With HSE06, we obtain for ZnAg2Br4 (#121) a computed band gap Eg of 3.24 eV.

With r2SCAN+U, we obtain for MnRbCsF5 (#47) a computed band gap Eg of 2.30 eV.

Calculations on Ag2Pd(NO2)4 (P21/c) with HSE06 yield a computed band gap Eg of 3.54 eV.

Calculations on Ag2HfB2O6 (#12) with HSE06 yield a computed band gap Eg of 2.96 eV.

Calculations on AuNa2F8 (#12) with HSE06 yield a computed band gap Eg of 3.47 eV.

With HSE06, we obtain for EuNaPO4 (#63) a computed band gap Eg of 2.38 eV.

With HSE06, we obtain for Na4BrO12Cl3 (#146) a computed band gap Eg of 6.80 eV.

With HSE06, we obtain for PN4H8I (#125) a computed band gap Eg of 5.21 eV.

With HSE06, we obtain for Sn4Th3Li4 (#71) a computed band gap Eg of 0.00 eV.

With r2SCAN, we obtain for SnAuPd6 (#12) a computed band gap Eg of 0.00 eV.

With HSE06, we obtain for NbKOBr4 (#5) a computed band gap Eg of 2.79 eV.

Calculations on InZrTe (P4/nmm) with r2SCAN yield a computed band gap Eg of 0.00 eV.